Computed values

formula & space group & case & functional & r2SCAN+U BTE mode-averaged phonon linewidth normalized by frequency at 300 K with mass substitution on one element [%] & coherence fraction κ_C/κ_L at 300 K (r2SCAN+U, BTE, one element's mass changed) [%] & four-phonon scattering fraction for heat-carrying phonons at 300 K (BTE, r2SCAN+U, one element's mass changed) [%] & mean free path above which phonons carry half of the heat at 300 K (Boltzmann transport equation, r²SCAN+U, altered mass for one element) [nm] \\
\hline
Ag2Mg2Fe(AsO4)3 & #15 & temperature: 300, mass of: As, mass: 31.0 & Boltzmann equation in r²SCAN+U, with As's mass set to 31 & 2.71 & 33.45 & 12.8 & 4.2 \\
ZrV3O8 & Pc & temperature: 300, mass of: Zr, mass: 178.5 & Boltzmann equation in r²SCAN+U, with Zr's mass set to 178.5 & 1.85 & 14.23 & 4.2 & 37.6 \\
Fe2VF6 & #136 & temperature: 300, grain: 50, mass of: V, mass: 184.0 & Boltzmann equation in r²SCAN+U, with V's mass set to 184 & 2.27 & 5.24 & 9.5 & 38.3 \\
CdMnFe4O8 & #216 & temperature: 300, grain: 50, mass of: Cd, mass: 65.4 & Boltzmann equation in r²SCAN+U, with Cd's mass set to 65.4 & 2.22 & 4.52 & 4.8 & 100.1 \\
FeAl3O6 & #146 & temperature: 300, grain: 20, mass of: Fe, mass: 27.0 & Boltzmann equation in r²SCAN+U, with Fe's mass set to 27 & 0.93 & 2.30 & 3.1 & 49.7 \\
MoBO3 & #167 & temperature: 300, mass of: Mo, mass: 27.0 & Boltzmann equation in r²SCAN+U, with Mo's mass set to 27 & 0.46 & 1.01 & 5.3 & 62.6 \\
GeVF8 & #53 & temperature: 300, mass of: Ge, mass: 195.0 & Boltzmann equation in r²SCAN+U+rVV10, with Ge's mass set to 195 & 3.28 & 9.29 & 12.1 & 13.3 \\
AlMo(BO3)2 & #148 & temperature: 300, mass of: Al, mass: 96.0 & Boltzmann equation in r²SCAN+U, with Al's mass set to 96 & 0.73 & 0.97 & 2.1 & 94.8 \\